Within B3LYP-D4/C-PCM with no outer waters, Au(C3H3N2)2⁻ (aq) (linear, singlet, ligand bound by 2 ring N; ligand, in any protonation state: pyrazole) is found to have a gold–ring nitrogen bond length of 2.023 Å.